compound & symmetry & functional & result & lab value \\
\hline
NaTiOF3 & #40 & r2SCANh & electronic contribution to the dielectric constant 2.57; frequency of the lowest-lying optic mode at the zone centre -38 1/cm; wavenumber of the highest vibrational mode at the Brillouin zone center with TO–LO splitting 995 1/cm & - \\
tungsten disulphide (WS2) & #194 & HSE06+D3 & electronic contribution to the dielectric constant 10.87; frequency of the lowest-lying optic mode at the zone centre 35 1/cm; wavenumber of the highest vibrational mode at the Brillouin zone center with TO–LO splitting 471 1/cm & WS2 (3R, R3m): electronic permittivity = 6.8 (along c, from reflectance at 0.83 um, at liquid-nitrogen temperature) \\
Na2BiSbSe4 & #14 & r²SCAN & electronic contribution to the dielectric constant 9.30; frequency of the lowest-lying optic mode at the zone centre 30 1/cm; wavenumber of the highest vibrational mode at the Brillouin zone center with TO–LO splitting 206 1/cm; mean wavenumber of the polar vibrational modes 68 1/cm & - \\
MgNiO2 & #166 & HSE06, on the structure from r2SCAN+U & electronic contribution to the dielectric constant 3.77 & - \\